Crystal, Case, Method, Remark, Result
AlCl3 adsorbed on α-cristobalite SiO2(101) with 4.9 F per nm², "coverage 0.61 per nm², intact", rev-vdW-DF2//r²SCAN+rVV10, not checked against measurements, E(adsorbate/surface) − E(surface) − ½E(Al₂Cl₆) 0.08 eV
AlMe3 adsorbed on amorphous Al2O3 with 7.2 F per nm², "molecular adsorption, coverage 0.90 nm⁻²", ωB97M-V//r²SCAN+rVV10, "not checked against measurements; partly dissociated, with a bond stretched by over 18%; one small patch, and a learned potential made the glass; the surface is metastable, as it has a lower form; at best metastable, as a reacted form is lower in r2SCAN+rVV10; a bond of the surface opens", ΔE_ads relative to ½ Al2(CH3)6(g) -0.95 eV
one N2 molecule on free-standing graphene with a ten-atom hole (two fused rings) whose 8 rim atoms each carry one H, -, RPBE-D3(0) on r²SCAN+rVV10 geometries, r2SCAN+rVV10 missed its lab check on the few such cases measured, physisorption binding energy Eb (negative for a bound state) -0.137 eV
"AlCl3 adsorbed on hydroxylated bixbyite In2O3(111), with 3.4 bridging OH per nm²", "coverage 0.56 per nm², intact", RPBE-D3//r²SCAN+rVV10, "not checked against measurements; at best metastable, as a reacted form is lower in r2SCAN+rVV10", E(adsorbate/surface) − E(surface) − ½E(Al₂Cl₆) -2.09 eV
"AlMe3 adsorbed on 4H-SiC(0001), with one H on each top Si atom", "molecular adsorption, coverage 1.02 nm⁻²", r²SCAN+rVV10, not checked against measurements, ΔE_ads relative to ½ Al2(CH3)6(g) 0.19 eV
one molecule of NH₃ on a suspended single-layer h-BN nanosheet with a V6 pore (one hexagon removed) whose 6 edge atoms are each decorated with one H, -, RPBE-D3(0) on r²SCAN+rVV10 geometries, r2SCAN+rVV10 missed its lab check on the few such cases measured; the molecule can also react with the sheet, physisorption binding energy Eb (negative for a bound state) -0.231 eV
"AlMe3 adsorbed on hydroxylated monoclinic HfO2(-111), with 2.3 terminal OH, 2.3 bridging OH and 2.3 H2O per nm²", "coverage 0.76 per nm², intact", r²SCAN+rVV10, not checked against measurements; a bond of the surface opens, ΔE_ads relative to ½ Al2(CH3)6(g) -1.10 eV
"AlMe2Cl adsorbed on AlN(0001), with three F for every four top Al atoms", "coverage 1.00 per nm², intact", HSE06-D3//r²SCAN+rVV10, "not checked against measurements; the slab has an unscreened polarization field; at best metastable, as a reacted form is lower in r2SCAN+rVV10; a bond of the surface opens", "adsorption energy relative to half a free dimethylaluminum chloride molecule, [AlMe2Cl]2 -2.80 eV"
"AlCl₃ on the SrO-terminated, hydroxylated tetragonal SrTiO₃(001) surface (3.3 nm⁻² OH bridging two Sr atoms, 3.3 nm⁻² lattice OH)", "molecular adsorption, coverage 0.83 nm⁻²", HSE06-D3//r²SCAN+rVV10, "not checked against measurements; the real surface's reconstruction is left out; the surface is metastable, as it has a lower form", E(adsorbate/surface) − E(surface) − ½E(Al₂Cl₆) -3.80 eV
AlMe2Cl-adsorbed Si(110) slab with one H atom on each top Si atom, "molecular adsorption, coverage 0.80 nm⁻²", ωB97M-V//r²SCAN+rVV10, not checked against measurements, "adsorption energy relative to half a free dimethylaluminum chloride molecule, [AlMe2Cl]2 0.15 eV"
C adatom on the Si-terminated CoSi₂(111) surface, "C coverage 2.0 atoms/nm², lowest-energy site", rev-vdW-DF2, this method missed its lab check on pure metals; the thin clean slab is slightly more stable with its upper planes slid, energy change for decomposition of gaseous CH₄ into adsorbed C and 2 H₂(g) (negative if energy is released) 3.23 eV
"BH₃/H(1 ML, fcc)/Ru(0001)", "molecular adsorption, coverage 0.99 nm⁻²", r²SCAN+rVV10, not checked against measurements; a bond of the surface opens, E(adsorbate/surface) − E(surface) − ½E(B₂H₆) -0.58 eV
"AlMe3 adsorbed on TiN(111), with a full layer of F in the places of the next N", "molecular adsorption, coverage 1.08 nm⁻²", vdW-DF2, not checked against measurements; an idealized termination, ΔE_ads relative to ½ Al2(CH3)6(g) -0.26 eV
"BH₃ adsorbate on NH₂/NH-terminated β-Si₃N₄(0001) (6.0 NH₂ nm⁻², 6.0 NH nm⁻²)", "molecular adsorption, coverage 0.67 nm⁻²", HSE06-D3//r²SCAN+rVV10, not checked against measurements, E(adsorbate/surface) − E(surface) − ½E(B₂H₆) -0.74 eV
AlCl3 adsorbed on bare TaC(100), "coverage 0.78 per nm², intact", rev-vdW-DF2, the same calculation in r2SCAN+rVV10 missed its lab check, E(adsorbate/surface) − E(surface) − ½E(Al₂Cl₆) -2.02 eV
chlorine atom adsorbed on the Ni/Si termination of NiSi(111), "axes b < a < c, 1.3 Cl atoms/nm², most stable site", rev-vdW-DF2, this method missed its lab check on pure metals, "adsorption energy (Cl taken from gaseous HCl minus ½ H2, negative if exothermic) -1.58 eV"
GaN (0001) face covered with adsorbed hydrogen, "reaction GaH(g) → GaH* (adsorption of a growth species), 0.75 ML H coverage, 1.05 nm² surface cell", ωB97M-V//r²SCAN+rVV10, not checked against measurements, adsorption energy (negative values indicate binding) -2.16 eV
clean Si(001)-2×1 terminated by a monolayer of As, "reaction InCH3(g) → InCH3* (adsorption of a growth species), 2.36 nm² slab cell", r²SCAN+rVV10, not checked against measurements, adsorption energy (negative values indicate binding) -1.22 eV
"AlMe2Cl adsorbed on fluorinated anatase TiO2(001), with 4.7 terminal F per nm²", "coverage 0.78 per nm², intact", rev-vdW-DF2//r²SCAN+rVV10, not checked against measurements; the real surface's reconstruction is left out, "adsorption energy relative to half a free dimethylaluminum chloride molecule, [AlMe2Cl]2 -0.72 eV"
AlCl₃ adsorbed on the clean MgO(100) surface, "molecular adsorption, coverage 0.71 nm⁻²", HSE06-D3//r²SCAN+rVV10, not checked against measurements, E(adsorbate/surface) − E(surface) − ½E(Al₂Cl₆) -2.54 eV
AlMe2Cl adsorbed on bare monoclinic ZrO2(001), "molecular adsorption, coverage 0.93 nm⁻²", r²SCAN+rVV10, "not checked against measurements; the surface is metastable, as it has a lower form; at best metastable, as a reacted form is lower in r2SCAN+rVV10; a bond of the surface opens", "adsorption energy relative to half a free dimethylaluminum chloride molecule, [AlMe2Cl]2 -2.51 eV"
atomic Cl on the Ir(100) surface, "1.7 Cl atoms/nm², most stable site", RPBE on rescaled rev-vdW-DF2 geometries, "the same calculation in rev-vdW-DF2 missed its lab check on pure metals; the real surface reconstructs, unlike this one", "adsorption energy (Cl taken from gaseous HCl minus ½ H2, negative if exothermic) -0.74 eV"
AlMe3 adsorbed on bare wurtzite ZnO(10-10), "molecular adsorption, coverage 0.75 nm⁻²", RPBE-D3//r²SCAN+rVV10, "not checked against measurements; at best metastable, as a reacted form is lower in r2SCAN+rVV10", ΔE_ads relative to ½ Al2(CH3)6(g) -1.90 eV
AlMe2Cl adsorbed on bare bixbyite Y2O3(111), "molecular adsorption, coverage 0.52 nm⁻²", ωB97M-V//r²SCAN+rVV10, "not checked against measurements; partly dissociated, with a bond stretched by over 18%", "adsorption energy relative to half a free dimethylaluminum chloride molecule, [AlMe2Cl]2 -3.06 eV"